Simulation summary

r2SCAN run on NaNi2TeO6 (space group C2) finished: largest atomic moment = 1.63 μB, magnetisation = 0.00 T, lead of parallel spins over the best other order = -3 meV per magnetic atom
r2SCAN+U run on orthorhombic Co2AlO4 (space group Imma, orthorhombic) finished: largest atomic moment = 2.47 μB, magnetisation = 0.00 T, lead of parallel spins over the best other order = -14 meV per magnetic atom
r2SCAN run on ScNi5 (space group P6/mmm) finished: largest atomic moment = 0.52 μB, magnetisation = 0.30 T, size of the spin polarisation at Fermi level = 50 %, lead of parallel spins over the best other order = 27 meV per magnetic atom
r2SCAN run on rhombohedral AcTcO3 (space group R-3c, rhombohedral) finished: largest atomic moment = 1.19 μB, magnetisation = 0.35 T, size of the spin polarisation at Fermi level = 100 %, lead of parallel spins over the best other order = 26 meV per magnetic atom
PBE run on NiAs-type chromium(II) telluride finished: largest atomic moment = 3.64 μB, magnetisation = 0.97 T, size of the spin polarisation at Fermi level = 36 %, lead of parallel spins over the best other order = 13 meV per magnetic atom [experiment: ordered moment 2.45 μB (NiAs type, for Cr), saturation magnetisation 0.31 T (hexagonal pyrrhotite structure, 298 K)]
r2SCAN+U run on orthorhombic MnFeGaO4 (space group Imma, orthorhombic) finished: largest atomic moment = 3.99 μB, magnetisation = 0.00 T, lead of parallel spins over the best other order = -120 meV per magnetic atom [experiment: MnFeGaO4 (spinel, Fd-3m): saturation moment per atom 0.119 μB (quenched)]
r2SCAN run on Na2FeCl4 (space group Pbam) finished: largest atomic moment = 3.53 μB, magnetisation = 0.00 T, lead of parallel spins over the best other order = -1 meV per magnetic atom
r2SCAN+U run on tetragonal Fe2VSb3O12 (space group I41md, tetragonal) finished: largest atomic moment = 4.00 μB, magnetisation = 0.00 T, lead of parallel spins over the best other order = -65 meV per magnetic atom